{"compound": "vacuum-separated ZrO2 (111) slab containing 3 cation layers and constructed from the monoclinic structure (space group P21/c)", "system": "O → 2 F substitution, 4 per 49 Å² on each side", "method": "r2SCAN+rVV10", "remark": "not checked against measurements", "mean bond length of F bound to 3 cations (inside the film) [Å]": 2.28, "mean Bader charge of F bound to 3 cations (inside the film) [e]": -0.80}